First-principles data

- Sr2PdAu3Ge4 (space group C222): r²SCAN average distance from Au to its 4 nearest neighbors 2.628 angstrom